First-principles data

α-Al2O3, complex of a Mg substitutional on Al and a N substitutional on O, charge -1, spin 1/2, about C1 symmetry, nucleus: Al with 1 N at 1.86 Å and 5 O at 1.86 to 2.01 Å, 1.86 Å from the atom with the most spin; DD-PBE0 on HSE06 geometries (remark: the isotropic part lacks core polarization); isotropic ²⁷Al hyperfine coupling a -34.2 MHz; axial ²⁷Al hyperfine coupling b (A∥ = a + 2b) 0.60 MHz
wurtzite AlN [P63mc], Ga on Al's site next to Zn on Al's site, charge +1, spin 1, about Cs symmetry, nucleus: Al with 4 N at 1.87 to 1.91 Å, 1.91 Å from the atom with the most spin; PBEsol on HSE06 geometries (remark: the isotropic part lacks core polarization); isotropic ²⁷Al hyperfine coupling a -6.67 MHz; axial ²⁷Al hyperfine coupling b (A∥ = a + 2b) 0.59 MHz